DFT results

Crystal & Case & Method & Remark & Result \\
\hline
orthorhombic HfO$_{2}$(100)/amorphous Al$_{2}$O$_{3}$ stack & O atom (bonded to 3 Hf at 2.04 to 2.15 Å; 5.8 Å into the orthorhombic HfO2 from the interface) in a stack & PBEsol ΔSCF on HSE06 geometries & atoms' shifts narrowly missed their lab check; one small model of the interface & ΔBE(O 1s) vs. the o-HfO$_{2}$ interior mean -0.15 eV; initial-state part of the O 1s shift (relative to the mean line inside the orthorhombic HfO2) -0.12 eV; final-state (screening) part of the O 1s shift (relative to the mean line inside the orthorhombic HfO2) -0.03 eV \\
a-InGaZnO (In:Ga:Zn = 2:1:2) & O atom (of a hydroxyl; neighbours Ga at 1.90 Å (which has 4 O), Zn at 2.06 Å (4 O), Zn at 2.24 Å (5 O); H at 1.008 Å; 1.01 Å from the defect) at interstitial H (charge -1; as a hydroxyl; nearest metals Zn at 2.3 Å, Ga at 2.5 Å, Ga at 2.5 Å, Zn at 2.6 Å and Zn at 2.8 Å) & LAK ΔSCF on r2SCAN geometries & a learned potential made the glass; metals trap two of the electrons, and in HSE06 such forms are almost never as stable as charge +1; without the cell's charged background, about 0.2 eV higher per unit of positive charge & O 1s binding energy relative to the average for oxygen in the defect-free film 1.42 eV \\
α-cristobalite SiO$_{2}$(101) surface with 4.9 single silanol groups per nm² & O atom (in C2H7O2Si; bonded to H and O; accepting an H bond from O, donating an H bond to O) of the adsorbed product of the step O-SiMe2(NMe2)* + H2O2 → O-SiMe2(OOH)* + HNMe2 (earlier: SiMe2(NMe2)2 binds at O-H and loses NMe2 as HNMe2), adsorbed at an areal density of 0.61/nm² & PBEsol ΔSCF on r2SCAN+rVV10 geometries & not checked against measurements; the product may have lower forms; less sure, as electrons probably drifted into a level that the hole pulls down & O 1s BE shift (ref. O bound to H and O in H$_{2}$O$_{2}$ gas) -1.71 eV \\
a-InGaZnO$_{4}$ cooled at a rate of 3 × 10¹² K/s & O atom (neighbours Zn at 1.92 Å (which has 4 O), Zn at 1.96 Å (4 O), In at 2.27 Å (5 O), In at 2.27 Å (6 O); 2.49 Å from the defect) at an O vacancy (charge +2; the missing O was bonded to 2 In and 1 Zn; nearest metals In at 2.2 Å, Zn at 2.5 Å, Ga at 2.9 Å, In at 3.4 Å and Zn at 3.5 Å) & LAK ΔSCF on r2SCAN geometries & not checked against measurements; a learned potential made the glass; without the cell's charged background, about 0.2 eV higher per unit of positive charge & O 1s binding energy relative to the average for oxygen in the defect-free film 0.38 eV \\
Ir(111), with a quarter layer of O in fcc hollows (2×2) & O atom (bonded to H and C; donating an H bond to O) of intact adsorbed HCOOH, coverage 0.98 per nm² & r2SCAN ΔSCF on r2SCAN+rVV10 geometries & not checked against measurements & XPS chemical shift of O 1s vs. O bonded to H and C in the free HCOOH molecule, corrected by adding the adsorbate-free surface's work function -1.85 eV; initial-state part of the O 1s shift (relative to O bonded to H and C in gaseous HCOOH, after adding the adsorbate-free surface's work function) 1.01 eV; final-state (screening) part of the O 1s shift (relative to O bonded to H and C in gaseous HCOOH, after adding the adsorbate-free surface's work function) -2.86 eV \\
amorphous indium-gallium oxide (1:5 In:Ga) & O atom (neighbours Ga at 1.80 Å (which has 4 O), Ga at 1.85 Å (5 O), Ga at 1.93 Å (5 O)), pristine structure from quench run 1 & LAK ΔSCF on r2SCAN geometries & not checked against measurements; a learned potential made the glass & O 1s binding energy relative to the average for oxygen in the defect-free film -0.20 eV \\
SiO$_{2}$/Si(001) (model 4) & O atom (bonded to 2 Si at 1.62 Å with an angle of 125°; 7.5 Å into the amorphous SiO2 from the interface) in a stack & HSE06 ΔSCF & atoms' shifts narrowly missed their lab check; one small model of the interface & O 1s chemical shift from the average binding energy in the bulk-like region of the amorphous SiO$_{2}$ 0.01 eV \\
adsorbate-free β-Si$_{3}$N$_{4}$(0001) & O atom (bonded to 2 Si of the surface) of reacted O3 (split into O (on Si) and O2 (on N and Si)), adsorbed at an areal density of 0.67/nm² & PBEsol ΔSCF on r2SCAN+rVV10 geometries & not checked against measurements; the surface is metastable, as it has a lower form; other products may be lower & ΔBE(O 1s) vs. O bonded to O in O$_{3}$(g) -4.47 eV \\
uncovered (111) face of platinum & O atom (in C9H9O3Ru; bonded to C; O-C 1.17 Å; one of 2 alike) of the adsorbed product of the step Ru(dmbd)(CO)3 → C9H9O3Ru* + H* (Ru(dmbd)(CO)3 dissociates at a C-H bond of one of the diene's methyls; dmbd = 2,3-dimethylbutadiene), adsorbed at an areal density of 0.94/nm² & RPBE ΔSCF on r2SCAN+rVV10 geometries & not checked against measurements; the program warned about the relaxation's electronic state; the product may have lower forms & O 1s CLS after adding the surface's pre-adsorption work function (ref. O bonded to C in Ru(dmbd)(CO)$_{3}$ gas) -2.34 eV \\
bare TiN(100) & O atom (in ClMoO2; bonded to Mo, and to Ti of the surface; one of 2 alike) of the adsorbed product of the step MoO2Cl2 → MoO2Cl* + Cl*, coverage 0.86 per nm² & r2SCAN ΔSCF on r2SCAN+rVV10 geometries & not checked against measurements; the product may have lower forms & O 1s binding energy shift relative to O bonded to Mo in gas-phase MoO$_{2}$Cl$_{2}$ (work function of the adsorbate-free surface added) -5.66 eV; O 1s CLS in the initial-state approximation, relative to O bonded to Mo in gas-phase MoO$_{2}$Cl$_{2}$, after addition of the adsorbate-free slab's work function -2.90 eV; O 1s final-state shift (screening part only) vs. Mo-bonded O in MoO$_{2}$Cl$_{2}$(g), after adding the adsorbate-free surface work function -2.76 eV \\
amorphous indium-gallium oxide (1:2 In:Ga) & O atom (neighbours Ga at 1.83 Å (which has 4 O), In at 2.08 Å (5 O), In at 2.08 Å (4 O); 2.09 Å from the defect) at an O vacancy holding one H (charge +1; as H on metal; the missing O was bonded to 4 In; nearest metals In at 2.1 Å, In at 2.2 Å, In at 2.3 Å, Ga at 3.3 Å and In at 3.6 Å) & HSE06 ΔSCF on r2SCAN geometries & not checked against measurements; a learned potential made the glass; without the cell's charged background, about 0.2 eV higher per unit of positive charge & O 1s binding energy relative to the average for oxygen in the defect-free film -0.07 eV \\
a-InGaZnO (In:Ga:Zn = 2:2:1) & O atom (neighbours In at 2.09 Å (which has 5 O), In at 2.10 Å (6 O), In at 2.10 Å (3 O); 3.03 Å from the defect) at interstitial H (charge -1; as H on metal; nearest metals In at 1.7 Å, In at 3.1 Å, In at 3.2 Å, Ga at 3.4 Å and Ga at 3.5 Å) & HSE06 ΔSCF on r2SCAN geometries & not checked against measurements; a learned potential made the glass; usually not the lowest form at this charge; includes a lasting rearrangement of the glass; without the cell's charged background, about 0.2 eV higher per unit of positive charge & O 1s binding energy relative to the average for oxygen in the defect-free film -1.01 eV \\
amorphous In-Ga-Zn oxide (In:Ga:Zn = 3:1:2) & O atom (neighbours Ga at 1.82 Å (which has 4 O), Ga at 1.85 Å (4 O), In at 2.17 Å (5 O)), defect-free, quenched sample 5 & HSE06 ΔSCF on r2SCAN geometries & not checked against measurements; a learned potential made the glass & O 1s binding energy relative to the average for oxygen in the defect-free film 0.90 eV \\
amorphous Al$_{2}$O$_{3}$ bearing 7.2 OH groups per square nanometer & O atom (bonded to C and Hf; accepting an H bond from O; one of 2 alike) of intact adsorbed Hf(OMe)4, adsorbed at an areal density of 0.90/nm² & PBEsol ΔSCF on r2SCAN+rVV10 geometries & not checked against measurements; one small patch, and a learned potential made the glass; the surface is metastable, as it has a lower form; partly dissociated, with a bond stretched by over 18%; a bond of the surface opens & change in oxygen 1s binding energy from that of oxygen bonded to carbon and hafnium in hafnium(IV) methoxide vapour -1.09 eV \\
uncovered (110) face of molybdenum & O atom (bonded to C, and to 3 Mo of the surface) of intact adsorbed EtCOOH, adsorbed at an areal density of 0.89/nm² & r2SCAN ΔSCF on r2SCAN+rVV10 geometries & not checked against measurements & core-level O 1s binding-energy shift (relative to O bonded to C in gaseous EtCOOH, after adding the adsorbate-free surface's work function) -1.66 eV; initial-state part of the O 1s shift (relative to O bonded to C in gaseous EtCOOH, after adding the adsorbate-free surface's work function) 2.51 eV; final-state (screening) part of the O 1s shift (relative to O bonded to C in gaseous EtCOOH, after adding the adsorbate-free surface's work function) -4.17 eV \\
clean CoSi$_{2}$(111) with the surface stacking sequence Si/Co/Si & O atom (bonded to H and C, and to Si of the surface) of intact adsorbed MeOH, adsorbed at an areal density of 0.91/nm² & PBEsol ΔSCF on r2SCAN+rVV10 geometries & not checked against measurements & core-level O 1s binding-energy shift (relative to O bonded to H and C in gaseous MeOH, after adding the adsorbate-free surface's work function) 0.22 eV \\